When SrHf(BO3)2 (space group R-3) is calculated with r²SCAN+rVV10, the formation enthalpy is -3.25 eV/atom.
We ran r2SCAN on W5Nb4 (space group I4/mmm, No. 139) and found that its formation enthalpy is -0.04 eV/atom.